reaction Nb(N(CH3)2)5(g) + 19/2 SiH2Cl2(g) → NbSi2(s) + 4 SiHCl3(g) + 7/2 SiCl2(g) + 5 HCN(g) + 10 H2(g) + 5 CH4(g); r2SCAN+rVV10//rev-vdW-DF2 (remark: this method missed its lab check, putting depositions too far uphill); electronic energy of reaction: 11.73 eV; thermodynamic driving force as ΔG of reaction at 200 °C, each gas at 1 bar: -0.97 eV; thermodynamic driving force as ΔG of reaction at 300 °C, each gas at 1 bar: -3.26 eV; thermodynamic driving force as ΔG of reaction at 400 °C, each gas at 1 bar: -5.55 eV